DFT results

Within PET-OMat-S (machine-learned potential), Ni1 Ru1 (P4/mmm) (in the unit cell of NiFe) is found to have a lowest optical phonon at the zone centre (negative if imaginary) of 224.6 cm⁻¹. Within Tersoff (force field), ordered Ge$_{0.875}$Si$_{0.125}$ (Pmm2) (under biaxial strain of -3% in the (100) plane) is found to have a lowest optical phonon at the zone centre (negative if imaginary) of 107.8 cm⁻¹. Ag1 Cl6 Li5 (C2/m) was studied in PET-OMAD-S+D3(BJ) (machine-learned potential), where its lowest optical phonon at the zone centre (negative if imaginary) equals 57.49 cm⁻¹. YSc2AlN4 (I-4m2) was studied in PET-OMat-S (machine-learned potential), where its lowest optical phonon at the zone centre (negative if imaginary) equals -211.1 cm⁻¹. Within PET-MAD-S 1.6 (machine-learned potential), TaZr2Si3C6 (P3m1) is found to have a lowest optical phonon at the zone centre (negative if imaginary) of 37.67 cm⁻¹. B1 In1 N2 (P3m1) was studied in LDA, where its lowest optical phonon at the zone centre (negative if imaginary) equals 190.2 cm⁻¹. ordered Ge$_{0.75}$Si$_{0.25}$ (R$\bar{3}$m) was studied in Tersoff (force field), where its lowest optical phonon at the zone centre (negative if imaginary) equals 76.30 cm⁻¹. Within MACE-MPA-0 (machine-learned potential), Ag1 Al2 Ni1 Ru1 (I4mm) is found to have a lowest optical phonon at the zone centre (negative if imaginary) of 100.2 cm⁻¹. Within SevenNet-l3i5+D3(BJ) (machine-learned potential), Al4 S2 Se1 Te1 (P3m1) (under biaxial strain of +1.5% in the (0001) plane) is found to have a lowest optical phonon at the zone centre (negative if imaginary) of 21.80 cm⁻¹. Within MACE-MPA-0 (machine-learned potential), Al1 Os2 Ta1 (Fm$\bar{3}$m) is found to have a lowest optical phonon at the zone centre (negative if imaginary) of 162.5 cm⁻¹. YSc2GaN4 (I4/mmm) was studied in r2SCAN+D3(BJ), where its lowest optical phonon at the zone centre (negative if imaginary) equals -168.4 cm⁻¹. PbSiGe2 (Cm) was studied in PET-OMat-S (machine-learned potential), where its lowest optical phonon at the zone centre (negative if imaginary) equals 33.62 cm⁻¹. InLi3S2 (Cmme) was studied in revPBE+D3(BJ), where its lowest optical phonon at the zone centre (negative if imaginary) equals -145.0 cm⁻¹. Within PET-OMat-S (machine-learned potential), C1 Zr2 (R$\bar{3}$m) (in the unit cell of Ti$_2$C) is found to have a lowest optical phonon at the zone centre (negative if imaginary) of 205.4 cm⁻¹. Within PET-OMat-S (machine-learned potential), Cd1 Pb1 Se1 Te1 (R3m) (+0.8% strain applied along the [0001] axis) is found to have a lowest optical phonon at the zone centre (negative if imaginary) of 43.04 cm⁻¹. Si3H (P-3m1) (-1% biaxial strain in the (0001) plane) was studied in rev-vdW-DF2, where its lowest optical phonon at the zone centre (negative if imaginary) equals 75.04 cm⁻¹. Within PBEsol, GaScN2 (P3m1) is found to have a lowest optical phonon at the zone centre (negative if imaginary) of 144.7 cm⁻¹ and a mean electronic relative permittivity of 6.605. Within PET-OMAD-S (machine-learned potential), half-Heusler YNiBi (under biaxial strain of +1.5% in the (001) plane) is found to have a lowest optical phonon at the zone centre (negative if imaginary) of 138.4 cm⁻¹. Cu8 S4 Se1 Te3 (Cmm2) was studied in PET-OMat-S (machine-learned potential), where its lowest optical phonon at the zone centre (negative if imaginary) equals -109.2 cm⁻¹. Within PBE, ordered Ge$_{0.25}$Si$_{0.75}$ (P$\bar{4}$m2) (under biaxial strain of +3.6% in the (100) plane) is found to have a lowest optical phonon at the zone centre (negative if imaginary) of 131.1 cm⁻¹. Within r2SCAN, Cs1 K1 Mg1 Te2 (P$\bar{4}$m2) is found to have a lowest optical phonon at the zone centre (negative if imaginary) of 53.25 cm⁻¹. Cd2 Hg1 S2 Se1 (P3m1) was studied in LDA, where its lowest optical phonon at the zone centre (negative if imaginary) equals 12.51 cm⁻¹. Within MACE-MPA-0 (machine-learned potential), CsPbClI2 (P4/mmm) is found to have a lowest optical phonon at the zone centre (negative if imaginary) of -34.19 cm⁻¹. Cs2Cd2I3Br3 (R-3m) was studied in PBEsol, where its lowest optical phonon at the zone centre (negative if imaginary) equals -26.98 cm⁻¹. Bi1 Mn1 O6 Sc2 (R3) was studied in SevenNet-0 (machine-learned potential), where its lowest optical phonon at the zone centre (negative if imaginary) equals -113.8 cm⁻¹. InAgO (P4/mmm) was studied in LDA, where its lowest optical phonon at the zone centre (negative if imaginary) equals -86.81 cm⁻¹. Within PBEsol, Sc2MgTl (Fm-3m) (on the lattice of Li2MgTl) is found to have a lowest optical phonon at the zone centre (negative if imaginary) of 170.1 cm⁻¹. Experiment gives unstrained LaCl3 (hexagonal, P63/m) an electronic permittivity of 3.71 (single crystal, in the basal plane, IR reststrahlen reflection fit) and a refractive index of 1.9. hexagonal LaCl$_3$ (under biaxial strain of -2.4% in the (0001) plane, other dimensions fixed) was studied in PBE, where its lowest optical phonon at the zone centre (negative if imaginary) equals 81.02 cm⁻¹, its mean electronic relative permittivity equals 3.863, its long-wavelength refractive index (mean over directions) equals 1.966 and its birefringence (extraordinary less ordinary index) equals 0.084. Ba2 Hf1 Se6 Sn1 (P$\bar{3}$m1) was studied in SevenNet-l3i5 (machine-learned potential), where its lowest optical phonon at the zone centre (negative if imaginary) equals -45.42 cm⁻¹. BAl7N8 (Pm) was studied in PBE, where its lowest optical phonon at the zone centre (negative if imaginary) equals -283.3 cm⁻¹, its mean electronic relative permittivity equals 4.675 and its long-wavelength refractive index (mean over directions) equals 2.162. Within PET-OMAD-S (machine-learned potential), NaBSe2 (P3m1) is found to have a lowest optical phonon at the zone centre (negative if imaginary) of 50.43 cm⁻¹. MgHgI4 (P-4m2) was studied in PBE+D3(BJ), where its lowest optical phonon at the zone centre (negative if imaginary) equals 15.65 cm⁻¹.